Computed values

Crystal	Symmetry	Theory	a [angstrom]	Volumetric mass density [g cm⁻³]	Mean NN distance [angstrom]	Shortest interatomic distance d_min [angstrom]
Sn₂Sc₆N	Fm3̄m	r2SCAN	8.973	4.791	2.413	2.196